* Ni4Zr3SiGe3 (space group Imm2): r²SCAN theoretical energy band gap 0.0 eV
* ordered Mg2Si0.25Sn0.75 (space group Pm-3m), (111) surface, slab thickness = 11.5 Å: LDA theoretical Eg (direct) 0.226 eV
* Rh3LaB2 (space group P6/mmm): GGA-PBEsol mean density of states in a window of roughly ±0.4 eV centred on EF 0.456 states/eV per atom
* ScY2N3 (space group P-3m1), (11-20) surface, slab thickness = 5.0 Å: r²SCAN surface energy per unit area 2.8 J m-2